* amorphous InGaZnO4 (cooled at 3 K/ps), O atom (bonded to 2 In and 2 Zn; 3.70 Å from the defect) at an O vacancy (charge +2; the missing O was bonded to 1 In, 1 Ga and 1 Zn; nearest metals Ga at 2.2 Å, In at 2.3 Å, Zn at 2.3 Å, Zn at 2.7 Å and Zn at 3.2 Å): LAK on r²SCAN geometries (remark: such values missed their lab check; a learned potential made the glass) quadrupole coupling C_Q of ¹⁷O 2.01 MHz
* amorphous In-Ga-Zn oxide (In:Ga:Zn = 4:2:3), O atom (bonded to 3 In and 1 Ga; 2.73 Å from the defect) at an O vacancy (charge +2; the missing O was bonded to 2 In and 2 Zn; nearest metals In at 2.2 Å, Zn at 2.3 Å, Zn at 2.4 Å, In at 2.5 Å and In at 3.4 Å): HSE06 on r²SCAN geometries (remark: such values missed their lab check; a learned potential made the glass) quadrupole coupling C_Q of ¹⁷O -3.33 MHz
* amorphous InGaZnO_x (In/Ga/Zn molar ratio 4/1/1), O atom (bonded to 1 In, 1 Ga and 2 Zn; 3.08 Å from the defect) at an O vacancy holding one H (charge -1; as H on metal; the missing O was bonded to 4 In; nearest metals Ga at 1.7 Å, In at 1.7 Å, In at 1.8 Å, In at 3.2 Å and Zn at 3.6 Å): HSE06 on r²SCAN geometries (remark: such values missed their lab check; a learned potential made the glass; it may ionize in a larger cell; metals trap two of the electrons, and in HSE06 such forms are almost never as stable as charge +1) quadrupole coupling C_Q of ¹⁷O 2.98 MHz
* amorphous InGaZnO_x (In/Ga/Zn molar ratio 1/2/1), O atom (bonded to 1 In and 2 Ga at 1.84 to 2.14 Å), defect-free, quenched sample 3: r²SCAN with semicore states (remark: such values missed their lab check; a learned potential made the glass) quadrupole coupling C_Q of ¹⁷O 4.77 MHz
* amorphous InGaZnO_x (In/Ga/Zn molar ratio 2/1/1), O atom (bonded to 1 Ga and 3 Zn; 2.33 Å from the defect) at interstitial H (charge -1; as H on metal; nearest metals In at 1.8 Å, Zn at 1.9 Å, Zn at 1.9 Å, Zn at 2.3 Å and Ga at 3.2 Å): HSE06 on r²SCAN geometries (remark: such values missed their lab check; a learned potential made the glass; usually not the lowest form at this charge) quadrupole coupling C_Q of ¹⁷O 3.86 MHz
* amorphous InGaZnO_x (In/Ga/Zn molar ratio 2/1/2), O atom (bonded to 2 In and 2 Zn; 3.61 Å from the defect) at an O vacancy (charge 0; the missing O was bonded to 3 In; nearest metals In at 1.8 Å, In at 1.9 Å, In at 2.5 Å, In at 3.2 Å and Zn at 3.5 Å): r²SCAN (remark: such values missed their lab check; a learned potential made the glass) quadrupole coupling C_Q of ¹⁷O 2.83 MHz, field-gradient asymmetry η 0.28
* amorphous InGaZnO_x (In/Ga/Zn molar ratio 1/3/2), O atom (bonded to 2 In and 2 Zn; 3.94 Å from the defect) at interstitial H (charge -1; as a hydroxyl; nearest metals Zn at 2.4 Å, Zn at 2.5 Å, Ga at 2.5 Å, Zn at 2.8 Å and In at 3.1 Å): HSE06 on r²SCAN geometries (remark: such values missed their lab check; a learned potential made the glass; metals trap two of the electrons, and in HSE06 such forms are almost never as stable as charge +1; includes a lasting rearrangement of the glass; the sign means little, as η is near 1) quadrupole coupling C_Q of ¹⁷O -2.67 MHz
* a-Ga₂O₃, O atom (bonded to 3 Ga; 3.08 Å from the defect) at an O vacancy (charge 0; the missing O was bonded to 3 Ga; nearest metals Ga at 1.3 Å, Ga at 1.7 Å, Ga at 2.4 Å, Ga at 3.3 Å and Ga at 3.7 Å): r²SCAN (remark: such values missed their lab check; a learned potential made the glass) quadrupole coupling C_Q of ¹⁷O 6.36 MHz, field-gradient asymmetry η 0.38
* amorphous In-Ga-Zn oxide (In:Ga:Zn = 3:1:2), O atom (bonded to 2 In and 1 Zn; 2.77 Å from the defect) at an O vacancy holding one H (charge -1; as H on metal; the missing O was bonded to 3 In and 1 Zn; nearest metals Zn at 1.7 Å, In at 2.1 Å, In at 2.4 Å, In at 2.5 Å and In at 3.5 Å): r²SCAN (remark: such values missed their lab check; a learned potential made the glass; it may ionize in a larger cell; metals trap two of the electrons, and in HSE06 such forms are almost never as stable as charge +1) quadrupole coupling C_Q of ¹⁷O 5.72 MHz, field-gradient asymmetry η 0.83
* amorphous In-Ga-O with In:Ga = 2:1, O atom (of a hydroxyl; neighbours Ga at 1.95 Å (which has 5 O), Ga at 2.03 Å (6 O), In at 2.32 Å (5 O); H at 0.994 Å; 0.99 Å from the defect) at interstitial H (charge +1; as a hydroxyl; nearest metals Ga at 2.5 Å, Ga at 2.6 Å, Ga at 2.6 Å, In at 2.8 Å and In at 2.9 Å): HSE06 on r²SCAN geometries (remark: such values missed their lab check; a learned potential made the glass) quadrupole coupling C_Q of ¹⁷O -5.15 MHz, field-gradient asymmetry η 0.81
* amorphous In-Ga-Zn oxide (In:Ga:Zn = 1:1:2), O atom (bonded to 2 In and 2 Zn; 3.53 Å from the defect) at an O vacancy holding one H (charge +1; as H on metal; the missing O was bonded to 2 In and 2 Zn; nearest metals Zn at 1.8 Å, In at 2.1 Å, In at 2.3 Å, Zn at 2.5 Å and In at 3.1 Å): LAK on r²SCAN geometries (remark: such values missed their lab check; a learned potential made the glass) quadrupole coupling C_Q of ¹⁷O -3.31 MHz